underdense amorphous InGaZnO4 of density 4.75 g/cm³, Zn atom (bonded to 4 O; 3.17 Å from the defect) at an O vacancy holding two H (charge 0; as two H on metals; the missing O was bonded to 1 In and 3 Zn; nearest metals Zn at 1.8 Å, In at 1.9 Å, Zn at 2.0 Å, Zn at 3.2 Å and Zn at 3.2 Å) by r2SCAN (remark: such values missed their lab check; a learned potential made the glass; includes a lasting rearrangement of the glass) => electric quadrupole interaction constant C_Q(⁶⁷Zn) -7.6 MHz, asymmetry parameter of the nuclear quadrupole interaction 0.80